Simulation summary

formula	symmetry	case	functional	⁶⁹Ga quadrupole coupling constant [MHz]	EFG asymmetry parameter η	N↑ − N↓ in the atom's Voronoi cell [electrons]	spin-up minus spin-down s occupation in the atom's PAW sphere [electrons]	integrated p spin density inside the atomic PAW sphere [electrons]	integrated d spin density inside the atomic PAW sphere [electrons]
wurtzite GaN	P63mc	As on N's site next to Ca on Ga's site, charge 0, spin 1/2, about C3v symmetry, nucleus: Ga with 4 N at 1.96 to 1.97 Å, 3.12 Å from the atom with the most spin	HSE06	1.33	0.00	0.003	-0.001	-0.004	0.001